{"formula": "scheelite-type UGeO₄", "xc": "r²SCAN+U", "effective hole mass along the crystallographic c axis [m0]": 25}
{"formula": "monoclinic CsFeSbCl₆", "sg": "C2, no. 5", "xc": "HSE", "highest Fe on-site moment magnitude within atom-centered spheres [μ_B]": 3.62}